Calculated properties

ZnCd₄Se₃STe (C2, monoclinic) / Stillinger-Weber (force field) / excess enthalpy over a mechanical mixture of Imm2 Cd₄ZnS₄Te and Imm2 Cd₄ZnSe₄Te: 1.043 meV atom⁻¹